Computed values

compound  space group  functional  shear modulus μ [GPa]  modulus of elasticity [GPa]
tetragonal BiCa<sub>2</sub>Cs<sub>2</sub>Sb  P4/nmm  r2SCAN+rVV10  9  23
trigonal Al<sub>29</sub>In<sub>6</sub>P<sub>36</sub>H<sub>3</sub>  P3m1  DFT (r2SCAN)  44  113
tetragonal GaZnIO<sub>6</sub>  P4<sub>2</sub>nm  r2SCAN+rVV10  86  225
palmierite-type Nb<sub>2</sub>Ba<sub>3</sub>O<sub>8</sub>  R-3m  DFT (r2SCAN)  28  73
monoclinic V<sub>4</sub>TlSe<sub>5</sub>S<sub>3</sub>  Cm  DFT (r2SCAN)  13  34
triclinic WV<sub>12</sub>N<sub>3</sub>  P-1  DFT (r2SCAN)  101  266
Sr3Al2Si3O12  Ia-3d  DFT (r2SCAN)  96  240
orthorhombic Co<sub>2</sub>SiB<sub>2</sub>  Cmmm  DFT (r2SCAN)  79  217
Pt5SnSb  P4/mmm  DFT (r2SCAN)  44  123
CsZnScTe3  Cmcm  DFT (r2SCAN)  15  36
orthorhombic ScAsO<sub>3</sub>  Pnma  DFT (r2SCAN)  72  183
tetragonal NiPrAs<sub>2</sub>  P4/nmm  DFT (PBEsol)  40  105